BaCr$_2$Nb$_2$O$_{11}$ [C2] was studied in r2SCAN+U, where its mean field temperature equals 20 K, its Curie Weiss temperature equals 6.1 K, its magnon bandwidth equals 16 meV and its fastest magnon speed equals 4.2 km/s.